DFT results

Q: What does DFT (PBE) give for sulvanite-type Cu3NbS4 [P-43m]?
A: The formation energy per atom is -0.6 eV per atom.